DFT results

1. amorphous phase of ZnSnO3, reaction Zn-O + NH3 → Zn-NH2 + H-O of one molecule with one Zn-O bond, at one 1.91 Å bond picked as typical, with the attacked Zn bonded to 4 O, and the leaving O to 2 Zn and 1 Sn at angles of 103° and 117° to the bond, in the product: r2SCAN+rVV10 (remark: a learned potential made the glass; other bonds change too) distance from the attacked Zn to the leaving O 3.41 Å, distance from the attacked Zn to the molecule's N 1.95 Å, distance from the molecule's N to the transferred H 2.23 Å, distance from the leaving O to the transferred H 0.97 Å
2. amorphous phase of InGaZnO4, reaction Zn-O + NH3 → Zn-NH2 + H-O of one molecule with one Zn-O bond, at one 2.01 Å bond picked as typical, with the attacked Zn bonded to 4 O, and the leaving O to 2 Zn and 2 In at angles of 107°, 118° and 127° to the bond, with the molecule beside it, before it reacts: r2SCAN+rVV10 (remark: a learned potential made the glass; other bonds change too) distance from the attacked Zn to the leaving O 2.96 Å, distance from the attacked Zn to the molecule's N 2.25 Å, distance from the molecule's N to the transferred H 1.11 Å, distance from the leaving O to the transferred H 1.42 Å